First-principles data

Crystal	System	Theory	Remark	Nuclear quadrupole interaction constant C_Q(¹¹⁵In) [MHz]
amorphous InGaZnO4 (cooled at 3 K/ps)	In atom (bonded to 5 O; to 6 O without the defect; 2.32 Å from the defect) at an O vacancy holding one H (charge +1; as H on metal; the missing O was bonded to 3 In; nearest metals In at 1.9 Å, In at 2.2 Å, In at 2.3 Å, Ga at 2.9 Å and Ga at 3.5 Å)	LAK on r2SCAN geometries	such values missed their lab check, which had only other elements; a learned potential made the glass	191